First-principles data

At the revPBE level, a 2D sheet of ZrSn$_3$Se$_8$ shows an electron affinity of 5.89 eV.
According to LDA, ScAlN$_2$(110) surface (space group P4/mmm) (8.5 Å thick) has an electron affinity of 2.64 eV.
At the HSE06@PBE level, the (11-20) surface of CaHCl (space group P63/mmc) (7.7 Å film) shows an electron affinity of 1.14 eV.
At the PBE level, rock-salt PbSe(110) surface (space group Fm$\bar{3}$m) (11.0 Å thick) shows an electron affinity of 4.33 eV. As measured, PbSe (Fm-3m) has an electron affinity of 4.2 eV.
According to HSE06@PBE, SnSiO$_4$(010) surface (space group Pc) (16.0 Å thick) has an electron affinity of 5.16 eV.
At the PBE level, the (111) surface of Mg2OsH6 (space group Fm-3m) (15.3 Å film) shows an electron affinity of 1.84 eV.
According to HSE06@PBE, orthorhombic MgSiN$_2$(100) surface (space group Pna2$_1$) (13.2 Å thick) has an electron affinity of 2.16 eV.
According to PBEsol, a 2D sheet of FeCl$_3$ (remark: not the ground state) has an electron affinity of 6.71 eV.
At the HSE06@PBE level, alpha-quartz SiO$_2$(0001) surface (space group P3$_2$21) (9.2 Å thick) shows an electron affinity of 4.28 eV. When SiO2 (phase not stated) is measured, the electron affinity is 0.9 eV.
According to PBEsol, VNiSi(110) surface (space group F$\bar{4}$3m) (7.7 Å thick) has an electron affinity of 4.87 eV.
At the PBE level, HfGeO$_4$(101) surface (space group I4$_1$/a) (8.8 Å thick) shows an electron affinity of 2.86 eV.
At the PBE0@PBE level, the (010) facet of sinoite (Si$_2$N$_2$O) (5.5 Å thick) shows an electron affinity of 2.88 eV.
According to HSE06@PBE, BaSnS$_2$(010) surface (space group P2$_1$/c) (6.0 Å thick) has an electron affinity of 1.56 eV.
At the PBE level, the (010) surface of HfTiO4 (space group P21/m) (3.8 Å film) shows an electron affinity of 3.42 eV.
At the PBEsol level, a slab cut parallel to the (11$\bar{2}$0) plane of MgZnO$_2$ (~8 Å thick ({110} of the parent cubic lattice)) shows an electron affinity of 3.78 eV.
According to PBE, quartz-type GeO$_2$(0001) surface (13.4 Å thick) has an electron affinity of 5.08 eV.
According to r²SCAN, monoclinic HfO$_2$(010) surface (5.2 Å thick) has an electron affinity of 1.65 eV. Measurements on HfO2 (phase not stated) find an electron affinity of 2.7 eV.
At the PBE level, Cd$_2$SSe(11$\bar{2}$0) surface (space group P3m1) (6.4 Å thick) shows an electron affinity of 4.13 eV.
At the PBE+D3(BJ) level, a 2D sheet of rhombohedral Sb$_2$Se$_3$ (2L) shows an electron affinity of 4.88 eV. When Sb2Se3 (Pnma) is measured, the electron affinity is 4.15 eV.
At the r²SCAN+D3(BJ) level, CdHgS$_2$(100) surface (space group Pca2$_1$) (7.2 Å thick) shows an electron affinity of 4.38 eV.
According to PBE, SnGe$_4$Se$_2$Te$_3$(010) surface (space group Cm) (4.1 Å thick) has an electron affinity of 3.87 eV.
At the LDA level, In$_2$Ga$_3$As$_4$Sb(11$\bar{2}$0) surface (space group R3m) (4.2 Å thick) shows an electron affinity of 3.83 eV.
At the revPBE+D3(BJ) level, the (0001) surface of hexagonal Rb3Sb (space group P63/mmc) (11.1 Å film) shows an electron affinity of 1.60 eV. As measured, Rb3Sb (cubic) has an electron affinity of 1.2 eV (p-type photocathode).
At the PBE0@PBE level, the (010) surface of Cd2ZnSTe2 (space group Cm) (4.4 Å film) shows an electron affinity of 2.88 eV.